Calculated properties

Compound	Symmetry	Case	Method	Remark	Static dielectric constant	lab value
RbBeSb	P-6m2	-	GGA-PBEsol	doubtful	10.4	-
MgO	-	+4.5% shear deformation between [001] and [110]	r²SCAN	-	9.8	unstrained MgO (Fm-3m): static permittivity 9.8 (bulk)
ScBS3	C2/m	-	GGA-PBEsol	doubtful	15.7	-
CsNO3	R3m	-	GGA-PBEsol	-	4.7	CsNO3 (phase not stated): static permittivity 9.4 (single crystal, along a, 298 K, at 500 kHz)
HfLiRbF6	P312	-	GGA-PBEsol	-	6.0	-
Ga2CaS4	Cccm	-	GGA-PBEsol	-	11.3	Ga2CaS4 (orthorhombic, Fddd): static permittivity 15
ScRhZn4	F-43m	+1.2% uniaxial strain along [001]	r²SCAN	doubtful	57.0	-
ZnMgTe2	P-4m2	-1.5% isotropic strain within the (001) plane	r²SCAN	-	8.8	-